1. hcp Ru(0001) / 3 atomic planes of Ta-terminated rock-salt TaN(111) / CsCl-type RuAl(110) junction, bottom-up layer order, 21:16:11 surface meshes in the common cell, largest strain 2.7%, in-plane misorientation of close-packed rows 11° between layers 1 and 2 and 11° between layers 2 and 3: PBEsol + Landauer transport (remark: the same calculation in r2SCAN missed its lab check on sharp joins of pure metals; an idealized interface) areal resistance 1.81 fΩ m², mean probability of electron backscattering into the lower Ru for incidence from that side 75.7 %, ⟨R⟩ from the top RuAl side 70.5 %, area-normalized Landauer conductance 0.4034 ×10¹⁵ S/m²
2. one Ta atom on free-standing monolayer h-BN with a single N vacancy: RPBE on r²SCAN+rVV10 geometries (remark: not checked against measurements; a trap on the path costs more to leave; from below, a trap on the path costs more to leave; leaving the opening costs more) out-of-plane diffusion barrier across the sheet from the top side, from the landing site 2.09 eV, crossing barrier from the lower face to the upper face, with the landed adatom as initial state 2.10 eV
3. chd adsorbed on Mo/N-terminated β-Mo2N(001), chd: 1,3-cyclohexadiene: rev-vdW-DF2 (remark: this method missed its lab check) adsorption energy E$_{ads}$ (negative = bound) -2.74 eV, formation energy referenced to gas-phase CH$_4$ and H$_2$ 3.81 eV
4. Si(100)-(2×1), with one H on each dimer atom, reaction Si-H* + HfCp(OMe)3 → Si-OMe* + HfH(C5H5)(OMe)2 (HfCp(OMe)3 = (cyclopentadienyl)trimethoxohafnium), 1.18 nm² cell: rev-vdW-DF2//r²SCAN+rVV10 (remark: not checked against measurements) reaction energy from the separated reactants to the adsorbed products -0.02 eV, ΔE$_r$ for non-interacting reactants going to non-interacting products 0.65 eV, energy of desorption of the volatile product 0.67 eV
5. symmetric Σ5 [001] tilt grain boundary on the (310) plane of CsCl-type RuAl containing Co in place of Ru, areal solute density 1.18 atoms/nm²: r²SCAN + Landauer transport (remark: this method missed its lab check on pure metals' clean boundaries; what a magnetic solute adds depends strongly on the functional; may not be converged) spin-up specific resistance 4.37 fΩ m², spin-down specific resistance 4.38 fΩ m²
6. the gas-phase reaction Ti(iPr)(NMe2)3 → TiH(NMe2)3 + propene: PBE0-D3(BJ) (remark: not checked against measurements) ΔH‡_298K for a single step 147.2 kJ mol⁻¹, entropy of activation at 298 K and 1 bar (one step) -14 J/(mol K)
7. amorphous 3:1:2 indium-gallium-zinc oxide, O atom (bonded to 1 In and 3 Zn; 3.35 Å from the defect) at an O vacancy (charge +2; the missing O was bonded to 3 In and 1 Zn; nearest metals Zn at 1.9 Å, In at 1.9 Å, In at 2.6 Å, In at 2.9 Å and In at 3.0 Å): LAK on r²SCAN geometries (remark: such values missed their lab check; a learned potential made the glass) ¹⁷O quadrupolar coupling constant C_Q 2.58 MHz
8. N on O's site in a stack of amorphous SiO$_2$ between Pt(111) electrodes, mixed Pt/Si site (2 Pt, 1 Si), 1.3 Å from the electrode's outermost plane at interface 1, 9.9×10¹³ cm⁻²: HSE06 (remark: one site in one model; run without spin; only its sign was checked against measurements) shift in electron barrier height (positive if the EWF increases) -0.15 eV
9. NiAl(110) (clean surface), C atom (bonded to H and 2 C, and to Ni of the surface) of intact adsorbed hexafluoroacetylacetone (enol), adsorbate coverage of 1.08 per nm²: RPBE ΔSCF on r²SCAN+rVV10 geometries (remark: not checked against measurements) core-level C 1s binding-energy shift (relative to C bonded to H and 2 C in gaseous Hhfac, after adding the adsorbate-free surface's work function) -2.40 eV
10. O dangling bond (backed by one Si) with Cl in place of the O near the interface of SiO2 on Si(001) (model 3), 5.4 Å deep in a-SiO$_2$, measured from interface 1: r2SCAN (remark: one site in one model; not checked against measurements) passivation reaction energy (negative if exothermic) exchanging atoms with Cl2 molecules and O2 molecules (Fermi level at mid-gap of Si) -0.42 eV
11. an adatom of Se on free-standing monolayer 1T-HfSe2: r²SCAN+rVV10 + spin-orbit coupling (remark: one charge is never the lowest in HSE06 (negative U); such values missed their lab check) acceptor level (-/0) above E$_v$ 1.27 eV, acceptor level (-/0) below E$_c$ -0.49 eV, (0/-1) transition level referenced to vacuum -4.44 eV, double acceptor level (2-/-) above E$_v$ 0.75 eV, double acceptor level (2-/-) below E$_c$ 0.03 eV, (-1/-2) transition level referenced to vacuum -4.97 eV
12. the transition state of the gas-phase reaction Si(CH3)3(NHSi(CH3)3) + cyclo[NHSiH2NHSiH2] → Si(CH3)3(cyclo[NSiH2NHSiH2]) + Si(CH3)3(NH2), singlet path; second reactant: a molecular model of a silazane ring of two Si; surface modeled: silicon nitride: ωB97X-D3(BJ) H···N separation in the nascent bond 1.09 angstrom, Mayer bond order of the incipient H···N bond 0.72
13. porous OSG (SiCOH) network of composition Si$_{27}$C$_{18}$O$_{45}$H$_{54}$ with three Si atoms for every two methyl groups, one Xe atom, at the bottleneck in one periodic cell, closest contact 3.01 Å between Xe of the gas and H of the glass, opening centred 2.39 Å from the nearest atom of the undisturbed structure: r²SCAN+rVV10 (remark: not checked against measurements; the glass is a bond-switching model; the gas only turns or shifts at the saddle; one of the path's saddles is unconfirmed, so the barrier may be too low; the top is approximate, as no saddle converged) bottleneck energy of the easiest permeation path through the glass, relative to the permeant in vacuum -0.04 eV, activation energy for diffusion, from the most stable site to the top of the easiest path through the glass 0.22 eV, zero-point energy correction to the permeation barrier 0.01 eV
14. IrH⁺ + O + 2e⁻ channel in electron ionization of gaseous Ir(O)H: r²SCAN-D4//ωB97X-D3(BJ) (remark: not checked against measurements) thermochemical threshold at 0 K 13.97 eV
15. α-cristobalite SiO$_2$(101) at a single-silanol coverage of 4.9 groups/nm², etch step (*O)3SiBr + HF(g) + H2O(g) → (*O)2SiBrF + *OH + H2O(g) (HF breaking the Si-O back bond, with H2O as the proton's relay), 1.63 nm² surface cell: HSE06-D3(BJ)//r²SCAN+rVV10 calculated E$_{gap}$ (thin slab, incl. surface states, before reaction) 7.19 eV, slab valence band maximum (VBM) including surface states, relative to vacuum, before reaction -8.63 eV, E$_{LUMO}$ − E$_{vac}$ of the slab before reaction -1.44 eV, calculated band gap E$_g$ of the thin slab after reaction (surface states included, any gas-phase product removed) 7.30 eV, vacuum-referenced energy of the slab's highest occupied state after reaction and desorption of any volatile product -8.67 eV, slab LUMO energy vs. vacuum after reaction, with any gas-phase product removed -1.36 eV
16. pristine Mo(110), (ethylcyclopentadienyl)(pyrrolyl)ruthenium adsorbed, 1.12 nm² supercell: r²SCAN+rVV10 (remark: the adsorbed molecule has a nearly broken bond) minimum interatomic distance between Ru of the adsorbed molecule and Mo of the substrate surface 2.33 angstrom, minimum interatomic distance between N of the adsorbed molecule and Mo of the substrate surface 2.16 angstrom, minimum interatomic distance between C of the adsorbed molecule and Mo of the substrate surface 2.31 angstrom, largest Ru-C bond stretch on adsorption 67 %, net Bader charge of the adsorbed molecule -1.72 e
17. heavily tin-doped 4H-SiC (P6_3mc) with 0.781% carbon-site substitution (3.8×10²⁰ cm⁻³), ordered array of neutral impurities on hexagonal (h) sites, 4 nearest-neighbor Si, pure host's r2SCAN lattice, local symmetry 3m, spin-orbit coupling neglected: TASK on r²SCAN geometries (remark: not checked against measurements; another form is close in energy, and other methods may prefer it) number of delocalized host-band carriers per dopant atom 0.00
18. amorphous 4:1:1 indium-gallium-zinc oxide, In atom (bonded to 6 O at 2.07 to 2.39 Å), pristine, quenched model 1: HSE06 on r²SCAN geometries (remark: such values missed their lab check, which had only other elements; a learned potential made the glass; the sign means little, as η is near 1) ¹¹⁵In C_Q 194 MHz
19. CH$_2$CHCH$_2$* → CH$_2$CHCH* + H* on Co/Si-terminated CoSi(100): r²SCAN+rVV10//rev-vdW-DF2 (remark: the same calculation in rev-vdW-DF2 missed its lab check; the barrier may be too low, as DFT didn't follow the whole path; the slab's lower magnetic state isn't used) activation barrier relative to the adsorbed reactant 1.38 eV
20. ring-closed CH(Si)CHCHCHCH adsorbed on the silicon-terminated (110) face of Mo$_3$Si: RPBE//rev-vdW-DF2 (remark: the same calculation in rev-vdW-DF2 missed its lab check) ΔE$_f$ (vs. SiH$_4$(g), CH$_4$(g), H$_2$(g)) 6.38 eV
21. wurtzite GaN co-doped with Ca (8.33% of cation sites) and Hf (8.33% of cation sites), fully relaxed, single Ga$_{40}$Ca$_4$Hf$_4$N$_{48}$ SQS: PBEsol (remark: not checked against measurements) unit-cell dimension a 3.266 angstrom, c-axis length 5.230 angstrom
22. near-interface N dangling bond back-bonded to two Si for Si$_3$N$_4$ on polar GaN faces, 3.3 Å into the amorphous Si3N4 from interface 1, the Ga face, (0001), of GaN against Si3N4, Fermi level at the VBM of GaN, against H2 molecules: HISS (remark: one site in one model; not checked against measurements) E^f (q = +1), H-passivated site as reference 2.28 eV, E^f (q = 0), H-passivated site as reference 2.60 eV
23. amorphous In2O3, metal with a share of the trapped electrons at interstitial H (charge -1; with two electrons trapped on metals): r2SCAN (remark: such values missed their lab check, which had only other elements; a learned potential made the glass; most sites may ionize in a larger cell; some sites aren't minima in HSE06; most sites include a lasting rearrangement of the glass; most sites are probably less stable than at charge +1) average absolute ¹¹⁵In quadrupole coupling constant C_Q for the 5 sites where In is bonded to 5 O 166 MHz
24. Ni$_4$P$_2$Zr (space group P4$_2$/mnm, #136), r2SCAN-relaxed structure: r²SCAN + spin-orbit coupling + Boltzmann transport with a constant mean free path (remark: not checked against measurements) transverse orbital magnetoresistance ratio averaged over three axes for field times mean free path of 100 T nm 2.5 %, transverse orbital magnetoresistance ratio averaged over three axes for field times mean free path of 1000 T nm 58 %, longitudinal Lorentz-force magnetoresistance Δρ/ρ$_0$ (three-axis mean, B × mean free path = 100 T nm) 0.58 %, longitudinal Lorentz-force magnetoresistance Δρ/ρ$_0$ (three-axis mean, B × mean free path = 1000 T nm) 11 %